DFT results

Crystal; Space group; Theory; Result
C20H18Fe3N4O18; P-1; r2SCAN+rVV10; Fe–O nearest-neighbor distance 1.99 angstrom
orthorhombic Au5 La2 Si3; Ibam, orthorhombic; r²SCAN; "Au–Si nearest-neighbor distance 2.42 angstrom; La–Au nearest-neighbor distance 3.32 angstrom"
Ti4GaPN2; P-6m2; r²SCAN; "Ti–N nearest-neighbor distance 2.09 angstrom; Ti–P nearest-neighbor distance 2.47 angstrom; Ti–Ga nearest-neighbor distance 2.78 angstrom"
monoclinic Ho4 O4 Se4 Ti1; C2/m, monoclinic; r²SCAN; "Ti–O nearest-neighbor distance 1.90 angstrom; Ho–O nearest-neighbor distance 2.20 angstrom; Ti–Se nearest-neighbor distance 2.62 angstrom; Ho–Se nearest-neighbor distance 3.00 angstrom"
C6H12N2NiO6; P21; r2SCAN+U+rVV10; "H–O nearest-neighbor distance 0.98 angstrom; N–H nearest-neighbor distance 1.02 angstrom; H–C nearest-neighbor distance 1.09 angstrom; C–O nearest-neighbor distance 1.23 angstrom; Ni–O nearest-neighbor distance 2.01 angstrom"
orthorhombic Ag5 Ca1 In2; Immm, orthorhombic; r²SCAN; "Ag–In nearest-neighbor distance 2.74 angstrom; shortest Ag–Ag distance 2.85 angstrom; Ca–Ag nearest-neighbor distance 3.38 angstrom"
monoclinic Li5 Mo1 O5; C2/m, monoclinic; r2SCAN+U; "Li–O nearest-neighbor distance 1.89 angstrom; Mo–O nearest-neighbor distance 1.90 angstrom"
rhombohedral Se1 Y3; R-3m, rhombohedral; r2SCAN+rVV10; "Y–Se nearest-neighbor distance 2.88 angstrom; shortest Y–Y distance 3.64 angstrom"